DFT results

Compound; Symmetry; System; Theory; Result
AlInN2; P3m1; -; LAK; volume 13 Å³/atom
CdSnAs2; Ama2; under biaxial strain of -0.75% in the (001) plane; r2SCAN; "density of states within about 0.4 eV of the Fermi level 0.100 states/eV per atom; energy relative to the unstrained cell 0.739 meV/atom; mean in-plane stress, positive in tension -0.493 GPa"